HLE16 predicts that BaSrTi2O6 (space group Fm-3m) has a mean electronic relative permittivity of 6.543, a long-wavelength refractive index (mean over directions) of 2.558 and a birefringence (extraordinary less ordinary index) of 0.000. In experiments on Ba0.5Sr0.5TiO3 (alloy, Pm-3m), the electronic permittivity is 5.48 (298 K, square of refractive index, film deposited at 50% OMR, refractive index squared) and the refractive index is 2.37 (film, at 600 nm, 298 K).